Simulation summary

Task: estimate the r2SCAN result for nickel monoaluminide (NiAl) (Pm3̄m) (sheared along [11̄1] on (110), cell otherwise free to relax).
Answer: min. Ni-Ni distance at max. stress (neighbors defined at zero strain) 2.58 Å, longest Ni–Ni bond length at peak stress (bonds as defined in the unstrained crystal) 3.53 Å, min. Al-Al distance at max. stress (neighbors defined at zero strain) 2.58 Å, longest Al–Al bond length at peak stress (bonds as defined in the unstrained crystal) 3.53 Å, shortest Ni–Al bond length at peak stress among bonds present in the unstrained crystal 2.48 Å and maximum Ni–Al bond length at peak stress (bonds as defined in the unstrained crystal) 2.68 Å

Task: estimate the r2SCAN result for the Σ3 (11-1)/(-1-15)[1-10] asymmetric tilt grain boundary in fluorite NiSi2.
Answer: d_min(Ni-Ni) 2.51 Å, shortest Ni–Si interatomic distance 2.23 Å and d_min(Si-Si) 2.36 Å

Q: What does rev-vdW-DF2 give for Fe2P-type dinickel phosphide?
A: The nearest-neighbor Ni-Ni distance is 2.610 Å, the minimum Ni-P distance is 2.200 Å and the nearest-neighbor P-P distance is 3.360 Å.